Computed values

[rev-vdW-DF2] CHOH adsorbed on the (110) face of molybdenum already covered with 2.3 cyclopentadienyl ligands per square nanometer, 1.75 nm² cell: shortest bond from adsorbate C to surface Mo = 2.10 Å, shortest bond from adsorbate H to surface Mo = 2.07 Å, shortest bond from adsorbate O to surface Mo = 2.31 Å, C-H bond length within the adsorbate = 1.15 Å, C-O bond length within the adsorbate = 1.47 Å, O-H bond length within the adsorbate = 0.98 Å